Computed values

| Formula | Case | Theory | Remark | Result |
|---|---|---|---|---|
| solid C4H11ClGe (SMILES [CH3][Ge]([CH3])([CH3])[CH2]Cl) | molecular crystal, space group Pna21, 4 formula units per primitive cell, hypothetical packing copied from the Si analogue | PBE0-D4//rev-vdW-DF2 | the same calculation in rev-vdW-DF2 missed its lab check on differences between like compounds | static sublimation energy without vibrational contributions 56.8 kJ/mol; enthalpy change on sublimation at 298 K 51.7 kJ/mol; ΔE_disp (D4 part of the static sublimation energy) 56.0 kJ/mol |
| solid Hf(C9H18NO)3(NMe2) (C9H18NO has SMILES CC(C)(C)N=C([O-])C(C)(C)C) | molecular crystal, space group P21/c, 4 formula units per primitive cell, hypothetical packing copied from the Zr analogue, an ordered model of a disordered crystal | r2SCAN+rVV10//rev-vdW-DF2 | the same calculation in rev-vdW-DF2 missed its lab check on differences between like compounds | static sublimation energy without vibrational contributions 162.1 kJ/mol; molar enthalpy of sublimation at T = 298 K, taken as the electronic sublimation energy minus 2RT 157.2 kJ/mol |
| solid Zr(C14H14)Cl2 (C14H14 has SMILES c1c[cH-]c(C2CCC2c2ccc[cH-]2)c1) | molecular crystal, space group P21/c, 4 formula units per primitive cell | rev-vdW-DF2 | this method missed its lab check on differences between like compounds; this functional's sublimation energies depend on the pseudopotentials | static sublimation energy without vibrational contributions 128.8 kJ/mol; molar enthalpy of sublimation at T = 298 K, taken as the electronic sublimation energy minus 2RT 123.9 kJ/mol; negative of the intermolecular lattice energy 134.3 kJ/mol; monomer relaxation energy E(optimized) − E(crystal geometry) -5.5 kJ/mol |
| sublimation 1/2 Hf2(C6H15NSi)2(NMe2)4(s) → HfC10H27N3Si(g) (C6H15NSi has SMILES CC(C)(C)[Si](C)(C)[N-2]) | molecular crystal, space group P21/c, 2 formula units per primitive cell | rev-vdW-DF2 | this method missed its lab check on differences between like compounds; this functional's sublimation energies depend on the pseudopotentials | static sublimation energy without vibrational contributions 345.4 kJ/mol; molar enthalpy of sublimation at T = 298 K, taken as the electronic sublimation energy minus 2RT 340.5 kJ/mol |
| solid Ni(C4H11NO)(acac)2 (C4H11NO has SMILES CN(C)CCO) | molecular crystal, space group P-1, 2 formula units per primitive cell | rev-vdW-DF2 | this method missed its lab check on differences between like compounds; this functional's sublimation energies depend on the pseudopotentials | static sublimation energy without vibrational contributions 152.4 kJ/mol; enthalpy change on sublimation at 298 K 147.4 kJ/mol; negative of the intermolecular lattice energy 180.5 kJ/mol; monomer relaxation energy E(optimized) − E(crystal geometry) -28.1 kJ/mol |
| sublimation 1/2 Al2(C6H12NO)2(Me)4(s) → AlC8H18NO(g) (C6H12NO has SMILES CC([O-])=NC(C)(C)C) | molecular crystal, space group C2 | PBE0-D4//rev-vdW-DF2 | the same calculation in rev-vdW-DF2 missed its lab check on differences between like compounds | static sublimation energy without vibrational contributions 92.7 kJ/mol; enthalpy change on sublimation at 298 K 87.7 kJ/mol |
| sublimation Al2(dmae)2Cl4(s) → Al2(dmae)2Cl4(g) | molecular crystal, space group P21/c, 2 formula units per primitive cell, hypothetical packing copied from the Ga analogue | r2SCAN-D4//rev-vdW-DF2 | the same calculation in rev-vdW-DF2 missed its lab check on differences between like compounds | static sublimation energy without vibrational contributions 136.6 kJ/mol; enthalpy change on sublimation at 298 K 131.8 kJ/mol; ΔE_disp (D4 part of the static sublimation energy) 67.6 kJ/mol |
| sublimation 1/2 Al2(OtBu)2(Me)2Cl2(s) → AlC5ClH12O(g) | molecular crystal, space group P21/c, 2 formula units per primitive cell, hypothetical packing copied from the Ga analogue | rev-vdW-DF2 | this method missed its lab check on differences between like compounds; this functional's sublimation energies depend on the pseudopotentials | static sublimation energy without vibrational contributions 185.7 kJ/mol; molar enthalpy of sublimation at T = 298 K, taken as the electronic sublimation energy minus 2RT 180.8 kJ/mol |